First-principles data

formula	symmetry	method	result
Pb2(SO4)F2	C2/c	r2SCAN	mean phonon frequency (Pb) 72 cm-1; mean phonon frequency (S) 664 cm-1; mean phonon frequency (O) 479 cm-1; mean phonon frequency (F) 200 cm-1
Na2UO2(BO3)	Cmcm	r²SCAN+U	mean phonon frequency (Na) 158 cm-1; mean phonon frequency (U) 145 cm-1; mean phonon frequency (B) 900 cm-1; mean phonon frequency (O) 426 cm-1
Nb4Ti2Ba7O21	R-3m, #166	r2SCAN	mean phonon frequency (Ba) 109 cm-1; mean phonon frequency (Ti) 321 cm-1; mean phonon frequency (Nb) 254 cm-1; mean phonon frequency (O) 394 cm-1
C4H12Cl2FeO4	P2_1/c, #14	r²SCAN+rVV10	mean phonon frequency (Fe) 181 cm-1; mean phonon frequency (H) 1690 cm-1; mean phonon frequency (C) 833 cm-1; mean phonon frequency (O) 476 cm-1; mean phonon frequency (Cl) 149 cm-1
nickel perchlorate	R-3, #148	r²SCAN+rVV10	mean phonon frequency (Ni) 208 cm-1; mean phonon frequency (Cl) 659 cm-1; mean phonon frequency (O) 504 cm-1
CsBa2SnS4Cl	I4/mcm	r²SCAN+rVV10	mean phonon frequency (Cs) 62 cm-1; mean phonon frequency (Ba) 85 cm-1; mean phonon frequency (Sn) 154 cm-1; mean phonon frequency (S) 202 cm-1; mean phonon frequency (Cl) 130 cm-1
sodium iron phosphate	Pnma, #62	r²SCAN+U	mean phonon frequency (Na) 195 cm-1; mean phonon frequency (Fe) 189 cm-1; mean phonon frequency (P) 646 cm-1; mean phonon frequency (O) 498 cm-1
BaAl2O4	Ama2	r2SCAN	mean phonon frequency (Ba) 94 cm-1; mean phonon frequency (Al) 494 cm-1; mean phonon frequency (O) 454 cm-1